DFT results

We ran rev-vdW-DF2 on the reaction H2* → 2 H* on Ru(10-15) precovered with 2.4 PhEt per nm² (1.69 nm² cell, PhEt: ethylbenzene) (remark: this method missed its lab check on clean surfaces' barriers; getting through the layer probably has a higher barrier; no saddle, as the path falls straight to the products) and found that its highest energy on the proposed pathway, referenced to products adsorbed on separate slabs is 1.41 eV and its maximum energy along the proposed reaction path, relative to the gas-phase reactant is 0.08 eV.
When the reaction H2O2* → 2 OH* on Mo(110) precovered with 3.6 PF3 per nm² (1.12 nm² cell) is calculated with RPBE//rev-vdW-DF2 (remark: a lower path, on which other bonds change too, may exist; no saddle, as the path falls straight to the products; a reactant or product has no intact minimum), the highest energy on the proposed pathway, referenced to products adsorbed on separate slabs is 5.40 eV and the maximum energy along the proposed reaction path, relative to the gas-phase reactant is -0.34 eV.
We ran optB88-vdW//rev-vdW-DF2 on the HCl* → Cl* + H* elementary step on the (110) facet of Mo3Si (Si termination, 11.8 N/nm² precoverage) (1.35 nm² cell) (remark: the same calculation in rev-vdW-DF2 missed its lab check on clean surfaces' barriers; the surface itself rearranges; the layer rearranges into a higher form than its reference, and a lower one may exist; the layer has a lower arrangement that the search missed; counts from the reactant's rearranged layer; the top may be too high, as its layer is in a higher form than the reactant's; may include a further rebuilding of the surface; the barrier may be far too high, as the top wasn't joined to the reactant; no saddle, as the path falls straight to the products) and found that its highest energy on the proposed pathway, referenced to products adsorbed on separate slabs is 3.69 eV.
We ran optB88-vdW//rev-vdW-DF2 on O2* → 2 O* on EtCp-precovered Ir(211) (1.6 EtCp/nm²) (1.82 nm² cell) (remark: the same calculation in rev-vdW-DF2 missed its lab check on clean surfaces' barriers; no saddle was found on the path) and found that its highest energy on the proposed pathway, referenced to products adsorbed on separate slabs is 2.70 eV and its maximum energy along the proposed reaction path, relative to the gas-phase reactant is -2.71 eV.